[r2SCAN] CaSnO3 [Cmcm]: electronic permittivity by r2SCAN = 3.92
[r2SCAN] calcium peroxide [No. 15]: electronic permittivity by r2SCAN = 3.20
[r2SCAN] Ca₂La₂MgTi₃O₁₂ [No. 1]: electronic permittivity by r2SCAN = 5.08
[r2SCAN] SmGeO [No. 166]: electronic permittivity by r2SCAN = 10.63
[r2SCAN] CaGa₂B₂O₇ [No. 63]: electronic permittivity by r2SCAN = 3.05
[r2SCAN] Mg₃Te₂Se [No. 9]: electronic permittivity by r2SCAN = 4.79
[r2SCAN] Sr3SbBO3 [P63/mmc]: electronic permittivity by r2SCAN = 4.73
[r2SCAN] Ba₂CuO₂Cl [No. 166]: electronic permittivity by r2SCAN = 3.50